DFT results

Sr2MgTi3O9 (P4/mmm) by r2SCAN+rVV10, without spin-orbit coupling, over all directions => electron effective mass 0.68 mₑ
Cu2CdO4 (I41/a) by r2SCAN, without spin-orbit coupling, over all directions => electron effective mass 1.99 mₑ
beta-lithium gallate by r2SCAN+rVV10 => electron effective mass 0.42 mₑ
ilmenite-type sodium bismuthate by r2SCAN+rVV10 => electron effective mass 0.40 mₑ
hexagonal Zn2Ti3O8 (No. 186) by HSE06 with spin-orbit coupling where it matters, over all directions => electron effective mass 2.61 mₑ
rhombohedral RhBO3 (No. 167) by HSE06 with spin-orbit coupling where it matters, over all directions => electron effective mass 1.59 mₑ
ZnSc2O4 (Fd-3m) by HSE06 with spin-orbit coupling where it matters, over all directions => electron effective mass 0.46 mₑ
orthorhombic bismuth metasilicate (Bi2SiO5) (No. 36) by r2SCAN+rVV10 => electron effective mass 0.58 mₑ
orthorhombic Ca2CdS3 (No. 43) by r2SCAN, without spin-orbit coupling, over all directions => electron effective mass 0.38 mₑ
orthorhombic Ba2SiO4 (Pnma) by r2SCAN meta-GGA => electron effective mass 0.78 mₑ
orthorhombic Ga2GeO5 (No. 58) by HSE06 with spin-orbit coupling where it matters, over all directions => electron effective mass 0.33 mₑ
monoclinic ordered MgGe0.5Si0.5N2 (No. 7) by r2SCAN meta-GGA => electron effective mass 0.32 mₑ
orthorhombic Ca3CrN4 (No. 31) by HSE06 with spin-orbit coupling where it matters, over all directions => electron effective mass 2.48 mₑ
orthorhombic ordered Sc0.5Al0.5N (No. 26) by HSE06 with spin-orbit coupling where it matters, over all directions => electron effective mass 0.85 mₑ
Be16Si16BiAs31 (C2) by r2SCAN, without spin-orbit coupling, over all directions => electron effective mass 0.45 mₑ
chalcopyrite zinc germanium phosphide (No. 122) by r2SCAN, without spin-orbit coupling, over all directions => electron effective mass 0.41 mₑ